Computed values

| formula | system | theory | remark | initial-state O 1s binding-energy shift (relative to its element's mean in the defect-free film) [eV] | initial-state O 1s binding-energy shift (relative to the same atom without the defect) [eV] |
|---|---|---|---|---|---|
| low-density a-InGaZnO$_4$ (ρ = 5.24 g/cm³) | O atom (bonded to 2 In and 2 Zn; 3.64 Å from the defect) at interstitial H (charge +1; as a hydroxyl; nearest metals Zn at 2.5 Å, Zn at 2.5 Å, In at 2.8 Å, In at 2.8 Å and Ga at 2.9 Å) | r2SCAN | not checked against measurements; a learned potential made the glass; includes a lasting rearrangement of the glass; without the cell's charged background, about 0.2 eV higher per unit of positive charge; with the core hole its sign may differ | 0.12 | 0.01 |